Simulation summary

| Compound | System | Method | Remark | Result |
|---|---|---|---|---|
| clean (0001) surface of β-Si₃N₄ | surface N atom (bonded to 2 Si, and to Si of the adsorbate; 0.2 Å below the adsorbate-free surface's top heavy atom; one of 2 alike) beside reacted Si2Cl6 (split into Cl4Si2 (on N and Si) and 2 × Cl (on Si)), adsorption density 0.67 nm⁻² | r²SCAN on r²SCAN+rVV10 geometries | the surface is metastable, as it has a lower form; other products may be lower | Bader charge of N (ground state) -2.27 e; Bader charge of N (with the core hole, counting its charge) -1.71 e |
| bare, unpassivated (0001) surface of the α polymorph of Al₂O₃ | N atom (in C6H16NSi; bonded to 2 C and Si, and to Al of the surface) of the adsorbed product of the step SiH3* → SiH2* + H* (earlier: SiH3(NiPr2) dissociates at its bond to NiPr2), adsorption density 0.73 nm⁻² | r²SCAN on r²SCAN+rVV10 geometries | the product may have lower forms | Bader charge of N (ground state) -1.48 e; Bader charge of N (with the core hole, counting its charge) -1.31 e; adsorbate's gain of Bader electrons with the core hole (which overstates the charge transfer) 0.18 |
| wurtzite aluminium nitride | Zr incorporated on the Al sublattice adjacent to interstitial N (Zr_{Al}–Nᵢ), in the q = 0 charge state | r2SCAN meta-GGA | - | Bader charge of N (mean over 2 atoms 3.8 Å from the defect's centre) -2.38 e; Bader charge of Al (one atom 3.8 Å from the defect's centre) 2.40 e; Bader charge of N (one atom 3.9 Å from the defect's centre) -2.40 e; Bader charge of Al (one atom 5.8 Å from the defect's centre) 2.39 e |
| clean W(110) surface | N atom (bonded to 2 C and Zr) of intact adsorbed ZrCp(NMe2)3, adsorption density 0.88 nm⁻² | r²SCAN on r²SCAN+rVV10 geometries | partly dissociated, with a bond stretched by over 18% | Bader charge of N (ground state) -1.27 e |